Calculated properties

Ba2PtGe in P21/m was studied in r²SCAN, where its interband imaginary permittivity ε″ at 3 eV equals 9.5 and its interband imaginary permittivity ε″ at 5 eV equals 7.3. barium boride (BaB6) in Pm-3m, #221 was studied in r²SCAN, where its interband imaginary permittivity ε″ at 0.5 eV equals 0.00, its interband imaginary permittivity ε″ at 0.75 eV equals 0.01, its interband imaginary permittivity ε″ at 1 eV equals 0.03, its interband imaginary permittivity ε″ at 1.25 eV equals 0.05, its interband imaginary permittivity ε″ at 1.5 eV equals 0.10 and its interband imaginary permittivity ε″ at 2 eV equals 3.2. ordered Sr0.2Ca0.8O in C2/m, #12 was studied in r²SCAN, where its Sr-site V_zz equals 3.00 ×10²¹ V/m², its strontium electric field gradient (EFG) asymmetry parameter equals 0.56, its size of the Sr NMR quadrupolar coupling C_Q equals 22.1 MHz and its highest-frequency Sr NQR line equals 3.59 MHz. Within r2SCAN+U, strontium indium chromium fluoride (SrIn2CrF8) in P-1, #2 is found to have a Sr-site V_zz of -5.73 ×10²¹ V/m², a strontium electric field gradient (EFG) asymmetry parameter of 0.66, a size of the Sr NMR quadrupolar coupling C_Q of 42.3 MHz, a highest-frequency Sr NQR line of 6.79 MHz, an In-site V_zz of -13.3 ×10²¹ V/m² and an indium electric field gradient (EFG) asymmetry parameter of 0.36.